{"formula": "the gas-phase dissociative ionization e⁻ + AlH(NH2)2 → Al(NH2)2 + H⁺ + 2 e⁻", "xc": "CCSD(T)//ωB97X-D3(BJ)", "remark": "not checked against measurements", "thermochemical threshold energy at 0 K [eV]": 17.33}
{"formula": "a-Si₃N₄ slab terminated by NH₂ (4.3 nm⁻²) and NH (4.3 nm⁻²)", "case": "reaction N-H* + HfCp(NMe2)3 → N-Hf(C5H5)(NMe2)2* + HNMe2 (HfCp(NMe2)3 = (cyclopentadienyl)tris(dimethylamido)hafnium) at a full inhibitor layer of butylamine (bound by BuNH2 → C4H11N*; 1.7 per nm²), less one molecule per cell,, A = 1.16 nm², P = 10 Pa", "xc": "transition-state theory on r²SCAN+rVV10", "remark": "not checked against measurements; its edge-sharing tetrahedra may be unusually reactive; one patch of a glass that a learned potential made; the slab has a lower form; with estimated vibrations", "log10 of the prefactor of the reaction from the adsorbed state in s⁻¹ (250 °C)": 10.4, "log10 of the rate constant of the reaction from the adsorbed state in s⁻¹ (250 °C)": 1.5}
{"formula": "the Al vacancy on Al/Cu-terminated C2/m CuAl(20-1)", "case": "top atoms shifted to the lowest form found in the cut's own cell, cell with β = 125°", "xc": "DFT (PBEsol)", "remark": "not checked against measurements; its lowest form is Cu vacancy plus Cu on Al's site; this form of the face wouldn't be stable in equilibrium", "effective formation energy (against the bulk, stoichiometric crystal at 300 °C) [eV]": 0.22}
{"formula": "alpha-quartz SiO₂", "case": "Re on the Si site (Re_Si), most stable configuration of each charge state", "xc": "r2SCAN meta-GGA", "remark": "the supercell may bias an open shell's anisotropy; not checked against measurements", "lowest principal value of the elastic dipole (positive if it expands the crystal) (charge +1, Fermi level at the valence band top) [eV]": -0.9, "middle principal value of the elastic dipole (positive if it expands the crystal) (charge +1, Fermi level at the valence band top) [eV]": 1.9, "highest principal value of the elastic dipole (positive if it expands the crystal) (charge +1, Fermi level at the valence band top) [eV]": 3.7}
{"formula": "4H-SiC", "case": "Mg on the Si site (Mg_Si), 4H polytype, charge 0, spin 1, on the quasi-cubic site of Si, about Cs symmetry, nucleus: Mg with 4 C at 2.06 to 2.15 Å, part of the defect, 2.15 Å from the atom with the most spin", "xc": "HSE06 hybrid DFT", "quadrupole coupling eQVzz/h of ²⁵Mg [MHz]": -14.6, "field-gradient asymmetry η": 0.23, "net spin on the atom (in its Voronoi cell) [electrons]": 0.098, "net s spin on the atom (in its PAW sphere) [electrons]": -0.007, "net p spin on the atom (in its PAW sphere) [electrons]": 0.035, "net d spin on the atom (in its PAW sphere) [electrons]": 0.013}
{"formula": "monoclinic HfO₂", "case": "Ca on the Hf site (Ca_Hf), direction-averaged, q = -2, n_def = 1e20 cm⁻³, carrier-phonon scattering not included", "xc": "PBEsol (partly with r²SCAN force constants) + T-matrix and Boltzmann transport", "remark": "the same calculation in r2SCAN missed its lab check on dopants that give free carriers; the defect's scattering is probably a little low; the host's anharmonic force constants fit less well than usual", "lattice thermal conductivity at 300 K (free paths limited by boundaries to 20 nm) [W/(m K)]": 4.79, "lattice thermal conductivity at 300 K (free paths limited by boundaries to 100 nm) [W/(m K)]": 7.39, "lattice thermal conductivity at 300 K (free paths limited by boundaries to 1000 nm) [W/(m K)]": 10.3}
{"formula": "surface reaction AlH(CH₃)_ads → Al(CH₃)_ads + H_ads on NiAl(110), Al/Ni termination", "xc": "harmonic transition-state theory on RPBE//rev-vdW-DF2", "log10 of the forward rate constant in s⁻¹ (200 °C)": 12.5, "log10 of the forward rate constant in s⁻¹ (300 °C)": 12.6, "log10 of the forward rate constant in s⁻¹ (400 °C)": 12.7, "log10 of the backward rate constant in s⁻¹ (300 °C, per site at unit coverages)": 11.5}
{"formula": "aqueous [Sn(OH)2(H2O)]", "case": "distorted trigonal pyramidal, singlet", "xc": "ωB97M-V/SMD//B3LYP-D4 with no outer waters", "intrinsic atomic orbital charge on Sn [e]": 1.11, "mean intrinsic atomic orbital charge per hydroxide ligand [e]": -0.62, "intrinsic atomic orbital charge on the water ligand [e]": 0.14, "intrinsic atomic orbital charge on the most positive H [e]": 0.431}
{"formula": "oxidation of the Ge–H bond in the SiGe cluster model Ge(SiH₃)F₂–H by H₂O₂ in aqueous solution", "case": "stepwise oxidative pathway, 1 M etchant, 3 added explicit waters", "xc": "PBE0-D3(BJ)/SMD//B3LYP-D4", "remark": "this method missed its lab check; the change with temperature is unreliable; ωB97M-V's barriers for Ge and SiGe are far above those from measured etch rates", "log10 of the Eyring rate per bond in s⁻¹ (80 °C, 1 mol/L of etchant)": -6.0}
{"formula": "first intermediate on the Si–N cleavage pathway for HF₂⁻ attack on the SiN_x model cluster Si(NH₂)₃-NH₂ in water", "case": "3 further explicit waters, etchant at 1 mol/L, associative path; at this point: adduct", "xc": "B3LYP-D4/C-PCM", "Si-N distance (bond to the leaving group) [Å]": 1.763, "Si-F distance (new bond) [Å]": 1.725, "angle between the new bond and the bond to the leaving group [degrees]": 92}
{"formula": "the aqueous oxidation of the Si-C bond of Si(OH)3-CH3 (a cluster model of a low-k organosilicate) by H2SO5", "case": "3 further explicit waters, etchant at 1 mol/L, its parts already together, multistep oxidation", "xc": "ωB97M-V/C-PCM//B3LYP-D4", "remark": "this method missed its lab check", "Gibbs energy of the reactant complex relative to the separated reactants (25 °C) [kJ/mol]": 10.3, "Gibbs energy of the first transition state relative to the separated reactants (Si-O forms and 2 H transfers, 25 °C) [kJ/mol]": 70.3, "Gibbs energy of the intermediate relative to the separated reactants (adduct, 25 °C) [kJ/mol]": 61.9, "Gibbs energy of the product complex relative to the separated reactants (25 °C) [kJ/mol]": -336.7}
{"formula": "clean (001) surface of C54-phase TiSi₂ compared with an amorphous HfO₂ surface bearing 6.7 OH/nm²", "case": "initial uptake of tetrakis(dimethylamido)hafnium after the inhibitor butanethiol (100 Pa; a layer with a one-molecule gap in each cell wherever it stays), precursor gas at 10 Pa", "xc": "transition-state theory on rev-vdW-DF2//r²SCAN+rVV10 (no better than guessing on published processes)", "remark": "this method missed its lab check on sticking probabilities; first steps on ideal surfaces, not a film's selectivity; one patch of a glass that a learned potential made; the limits are for a further step that takes 1 s or no time; the slab has a lower form; this approach missed its lab check on selectivity; uptake on HfO2 is rough; uptake on TiSi2(001) is rough", "lower limit of log10 of the uptake rate on TiSi2(001) over that on HfO2 (150 °C)": -31.1, "lower limit of log10 of the uptake rate on TiSi2(001) over that on HfO2 (250 °C)": -27.3, "upper limit of log10 of the uptake rate on TiSi2(001) over that on HfO2 (150 °C)": -30.1, "upper limit of log10 of the uptake rate on TiSi2(001) over that on HfO2 (250 °C)": -24.6}